DFT results

Task: estimate the RPBE//rev-vdW-DF2 result for single-atom Br adsorbate on the Si termination of tetragonal MoSi₂(112) (remark: the same calculation in rev-vdW-DF2 missed its lab check).
Answer: E_ads (negative if bound) -2.89 eV and energy of formation from HBr(g) and H₂(g) -1.30 eV

Task: estimate the ωB97M-V//r2SCAN+rVV10 result for Ta(NtBu)(NEt2)3 adsorbed on bare Ge(100), with buckled dimers (p(2×2)) (coverage 0.39 per nm², intact) (remark: the same calculation in r2SCAN+rVV10 missed its lab check).
Answer: adsorption energy E_ads (negative = exothermic) -2.11 eV

Q: What does optB88-vdW//rev-vdW-DF2 give for the MoO₂I adsorbate on Mo(110) (remark: the same calculation in rev-vdW-DF2 missed its lab check; a bond is so stretched that an adsorbate may be little more than its pieces; some starts fell apart, so it may be short-lived)?
A: The E_ads (negative if bound) is -6.22 eV and the formation energy ΔEf with respect to solid molybdenum and gaseous HI, H₂O and H₂ is -4.78 eV.

Task: estimate the ωB97M-V//r2SCAN+rVV10 result for ZnEt2 adsorbed on bare GaN(10-10) (coverage 0.55 per nm², intact) (remark: not checked against measurements; at best metastable, as a reacted form is lower in r2SCAN+rVV10).
Answer: adsorption energy E_ads (negative = exothermic) -1.62 eV

Q: What does ωB97M-V//r2SCAN+rVV10 give for GeCl4 adsorbed on Si(100)-(2×1), with one OH and one H on each dimer, and every OH on the same side of the row (coverage 0.85 per nm², intact) (remark: not checked against measurements; the clean slab may have lower forms; at best metastable, as a reacted form is lower in r2SCAN+rVV10)?
A: The adsorption energy E_ads (negative = exothermic) is -0.43 eV.

Q: What does RPBE-D3//r2SCAN+rVV10 give for Si₅H₁₂ on the (101) face of low-cristobalite SiO₂ bearing 4.9 single silanol groups per nm² (coverage 0.61 per nm², intact) (remark: the same calculation in r2SCAN+rVV10 missed its lab check)?
A: The adsorption energy E_ads (negative = exothermic) is -0.49 eV.

Task: estimate the rev-vdW-DF2 result for EtOH adsorbed on bare Ti(0001) (coverage 0.84 per nm², intact) (remark: the same calculation in r2SCAN+rVV10 missed its lab check; the program warned about an electronic state; at best metastable, as a reacted form is lower in r2SCAN+rVV10).
Answer: adsorption energy E_ads (negative = exothermic) -1.14 eV

Task: estimate the r2SCAN+rVV10 result for hexafluoroacetylacetone (enol) adsorbed on Co(0001), with a full layer of H in fcc hollows (coverage 1.19 per nm², intact) (remark: not checked against measurements).
Answer: adsorption energy E_ads (negative = exothermic) -0.67 eV

Task: estimate the ωB97M-V//r2SCAN+rVV10 result for CH₂ bound to hydroxylated α-Al₂O₃(0001), areal density of bridging OH 15.3/nm² (coverage 0.73 per nm², intact) (remark: not checked against measurements; at best metastable, as a reacted form is lower in r2SCAN+rVV10).
Answer: adsorption energy E_ads (negative = exothermic) -1.56 eV

Q: What does r2SCAN+rVV10 in VASP give for SiMe3(NMe2) adsorbed on bare GaAs(110) (coverage 0.74 per nm², intact) (remark: this method missed its lab check)?
A: The adsorption energy E_ads (negative = exothermic) is -1.07 eV.

Task: estimate the rev-vdW-DF2//r2SCAN+rVV10 result for Cl2 adsorbed on chlorinated monoclinic HfO2(-111), with 2.3 terminal Cl and 6.9 bridging Cl per nm² (coverage 0.76 per nm², intact) (remark: not checked against measurements).
Answer: adsorption energy E_ads (negative = exothermic) -0.30 eV

Task: estimate the rev-vdW-DF2//r2SCAN+rVV10 result for HF adsorbed on a free sheet of graphene (coverage 0.77 per nm², intact) (remark: not checked against measurements).
Answer: adsorption energy E_ads (negative = exothermic) -0.13 eV